Calculated properties

1. YScAl4N6 [Cm]: HSE06 computed band gap 3.77 eV
2. InSc2Y3N6 [Pmm2], N-site O (O_N) (site 6 of 6), 16.7% O doping: LDA computed maximum bandgap in the neighbourhood of the Fermi energy 0.563 eV, computed energy separation between the highest filled and lowest empty states 0.000 eV
3. NiAuSn8 [C222], (010) surface, 17.5 Å film: r2SCAN vacuum work function 4.18 eV
4. ReWSe4 [P-1]: PBE density of states within about 0.4 eV of the Fermi energy 0.302 states/eV per atom
5. IrRu [P4/mmm], (110) surface, slab thickness = 11.4 Å: PBEsol vacuum work function 5.37 eV
6. WGeSi [I4mm]: PBEsol cell parameter a 3.257 Å, c lattice constant 8.012 Å
7. CoS2 [Pa-3], (001) surface, 10.8 Å film: PBEsol vacuum work function 4.82 eV
8. PtLi2Sb [F-43m], neutral Sb-site vacancy (V_Sb), calculated in a cell of 32 atoms: PBE average outward displacement of the defect's nearest neighbors -0.377 Å, maximum change in position of a host atom 0.899 Å